## cubic Al5Bi3O12 (space group Ia-3d, #230)
r2SCAN+rVV10 results
heat of formation: -2.58 eV/atom

## orthorhombic Ag5CuPt3 (space group Cmcm, #63)
r2SCAN+rVV10 results
heat of formation: 0.00 eV/atom

## trigonal Na2O2Sr (space group P-3m1, #164)
r2SCAN+rVV10 results
heat of formation: -2.03 eV/atom

## orthorhombic ordered Ga0.5Al0.5Sb0.5As0.5 (space group I2_12_12_1, #24)
r2SCAN+rVV10 results
heat of formation: -0.35 eV/atom

## Zr2O3Te (space group P21/c)
r2SCAN+rVV10 results
heat of formation: -3.09 eV/atom

## tetragonal ordered BaSc2OsSn0.5Ge0.5 (space group P4/nmm, #129)
r2SCAN meta-GGA results
heat of formation: -0.68 eV/atom

## trigonal Ir11La2Nd2 (space group P-3m1, #164)
r2SCAN meta-GGA results
heat of formation: -0.54 eV/atom

## monoclinic LiOs4Ta5 (space group C2/m, #12)
r2SCAN meta-GGA results
heat of formation: -0.27 eV/atom

## monoclinic F16Ge2HfMoO2Te3 (space group C2, #5)
r2SCAN+rVV10 results
heat of formation: -2.55 eV/atom

## NaCl-type HLu
r2SCAN meta-GGA results
heat of formation: -0.30 eV/atom

## orthorhombic AgBa (space group Pnma, #62)
r2SCAN meta-GGA results
heat of formation: -0.27 eV/atom

## hexagonal FeN2W (space group P6_3mc, #186)
r2SCAN meta-GGA results
heat of formation: -0.40 eV/atom

## triclinic Ge2Ir2O3 (space group P-1, #2)
r2SCAN meta-GGA results
heat of formation: -1.00 eV/atom

## orthorhombic FNdO6Ta2 (space group Imma, #74)
r2SCAN+rVV10 results
heat of formation: -3.42 eV/atom

## NdCuO3 (space group R-3c)
r2SCAN meta-GGA results
heat of formation: -2.22 eV/atom

## Ba3Ni17Ga10 (space group P-3m1)
r2SCAN meta-GGA results
heat of formation: -0.30 eV/atom